Computed values

With PET-MAD scaled to r2SCAN, in a cluster expansion on structures that the potential relaxed and DFT didn't, we obtain for BeB2C2 (Pmmn) (pair: B C) an antisite fraction at 1000 K (MLIP cluster expansion scaled to DFT) of 0.0 % and a DFT-scaled ordering energy (ML potential cluster expansion) of 319 meV per atom.